Calculations on the reaction OH* + Hhfac → hfac* + H2O (Hhfac = hexafluoroacetylacetone (enol)) on SiOCH model surface of methylated a-SiO2 (2.8 Si-CH3/nm², 1.4 OH/nm²) (supercell area 1.45 nm², p_gas = 10 Pa) with transition-state theory on r2SCAN+rVV10 (remark: this method missed its lab check on sticking probabilities; one patch of a glass that a learned potential made; the slab may have a lower form) yield a Arrhenius activation energy of the reaction from the adsorbed state (250 °C) of 1.12 eV, a log10 of the prefactor of the reaction from the adsorbed state in s⁻¹ (250 °C) of 12.6, a log10 of the rate constant of the reaction from the adsorbed state in s⁻¹ (250 °C) of 1.8, a log10 of the reverse rate constant in s⁻¹ (250 °C) of 7.5 and a log10 of the reaction probability per collision (250 °C) of -9.2.